Calculated properties

Sm₅Zn [C2/m]; r²SCAN; electrical resistivity of a square nanowire 8 nm wide at 300 K (r2SCAN, with any SOC correction): 123.3 μΩ cm; electron mean free time in the Drude model at 300 K: 4.62 fs; phonon-limited resistivity at 77 K from the Ziman formula (r2SCAN, including any spin-orbit correction): 28.39 μΩ cm; r2SCAN plasma frequency: 2.91 eV; d ln ρ_e-ph/dT at T = 300 K (r2SCAN, SOC-corrected where applicable): 0.340 % per K; resistivity along the most resistive direction divided by that along the least resistive (r²SCAN, any spin-orbit correction included): 1.30
Na8BeAl4Si7O24Cl2 [P-4], temperature: 300; Boltzmann equation in the hybrid HSE06; orientation-averaged phonon thermal conductivity at 300 K calculated with the HSE06 hybrid functional: 4.02 W/mK; phonon thermal conductivity κ_ph in the direction where it is lowest, from the Boltzmann equation with HSE06 at 300 K: 3.83 W/mK; lattice thermal conductivity anisotropy ratio κ_max/κ_min at 300 K (BTE, HSE06): 1.07; average phonon linewidth as a percentage of frequency at 300 K from a BTE calculation at the HSE06 level: 2.46 %; relative coherence contribution to the lattice thermal conductivity at 300 K (BTE, HSE06): 15.84 %
MgZn2Se3 [Cmc21]; r²SCAN; cell volume per atom: 23.9 A^3/atom
Zn₂Ge₂AsP₃ [C2]; AMSET without the carriers' screening of phonons (r2SCAN's bands fitted to HSE06's, with spin-orbit coupling); AMSET carrier mobility at a p-type doping level of 10¹⁹ cm⁻³ and T = 600 K: 79 cm² V⁻¹ s⁻¹